Computed values

According to GGA-PBEsol, MgZn₃Te₄ (space group I-42m, tetragonal) has a unit-cell parameter a of 6.166 Å and a cell parameter along the c axis of 12.31 Å.

According to revPBE, Na₂NbSbO₆ (space group R3, rhombohedral) has a calculated band gap of 2.81 eV.